Calculated properties

Task: estimate the Stillinger-Weber (force field) result for ZnHgS$_{2}$ (P$\bar{4}$m2).
Answer: energy of mixing ΔE$_{mix}$ (reference states: ZnS and HgS, both in space group F$\bar{4}$3m) 15.76 meV/atom

Q: What does LDA give for Zn$_{3}$HgS$_{4}$ (P$\bar{4}$3m) (remark: doubtful: it includes the strain energy of another functional's geometry)?
A: The energy of mixing ΔE$_{mix}$ (reference states: ZnS and HgS, both in space group F$\bar{4}$3m) is 17.62 meV/atom.